Simulation summary

r2SCAN gives W on Al's site in CuAl2 (I4/mcm) (θ phase structure, 96-site supercell) (remark: not checked against measurements) a site preference energy (by which it's more stable than W on Cu's site, in the Al-rich limit) of 0.20 eV.